Calculated properties

At the PBEsol level, orthorhombic V-Cr-Al compound V$_2$Cr$_2$Al$_5$ (space group Immm) (under biaxial strain of +2% in the (001) plane, other dimensions fixed) shows a density of states within about 0.2 eV of the Fermi level of 0.766 states/eV per atom, a spin polarisation near the Fermi level of -4.79 %, a largest spin moment on one atom of 1.322 μB, an energy relative to the unstrained cell of 10.03 meV/atom and a mean in-plane stress, positive in tension of 5.607 GPa.